First-principles data

* cubic BAs (110)/orthorhombic BiVO4 (010) heterojunction: r2SCAN+rVV10 with HSE06 band edges valence offset (film less substrate) 2.68 eV, conduction offset (film less substrate) 0.881 eV
* Fm-3m Fe3Si(110) on Pnma GdScO3(100): r2SCAN+rVV10 shortest distance across 2.05 Å, interface dipole 1.62 eV
* P63/mmc MnSb(10-11) on P4/nmm PbClF(001): r2SCAN+rVV10 with HSE06 band edges (remark: this method failed a lab check: a barrier's change between two metals on one substrate) electron barrier 0.644 eV, hole barrier 3.64 eV
* GaN/AlN on GaN(0001): HSE06 + spin-orbit coupling electron barrier from the first layer into the second 1.36 eV, calculated first layer's gap 3.22 eV, calculated second layer's gap 5.08 eV [measured: the interface of GaN with AlN: conduction band offset = 2.05 eV (in size, along [0001])]